{"compound": "NiZn3", "space_group": "Fm-3m, no. 225", "method": "r2SCAN", "formation energy [eV/atom]": -0.13}
{"compound": "MS2-lithium monoboride", "space_group": "P63/mmc, no. 194", "method": "PBE", "density [g/cm³]": 1.30, "energy above competing phases [meV/atom]": -15, "cohesive energy [eV/atom]": 4.11, "states at Fermi level [per eV per atom]": 0.17}
{"compound": "Sr2CeF8", "space_group": "I-42m, no. 121", "method": "r2SCAN", "volume [Å³/atom]": 16.9}
{"compound": "Ac3BiO6", "space_group": "P3m1, no. 156", "method": "r2SCAN", "formation energy [eV/atom]": -3.00}
{"compound": "Ni3Fe2TcO8", "space_group": "R-3m", "method": "r2SCAN", "formation energy [eV/atom]": -1.51}
{"compound": "RbLi2ScSb2", "space_group": "P-3m1, no. 164", "method": "r2SCAN", "formation energy [eV/atom]": -0.83}
{"compound": "Sr2Ir3Zn14", "space_group": "R-3m, no. 166", "method": "r2SCAN", "calculated band gap [eV]": 0.00}
{"compound": "Co5Pt", "space_group": "P-62m", "method": "PBE", "largest atomic moment [μB]": 1.80, "magnetisation [T]": 1.45, "size of the spin polarisation at Fermi level [%]": 67, "lead of parallel spins over the best other order [meV per magnetic atom]": 152}